With RPBE, we obtain for Si replacing Al at the Σ3 (112) symmetric tilt boundary about [1-10] in Cu3Au-type Al3Sc (1 solute atom per 1.64 nm²) (remark: not checked against measurements) a segregation energy from a substitutional site in bulk Al3Sc (negative if bound) (most stable site) of -0.58 eV.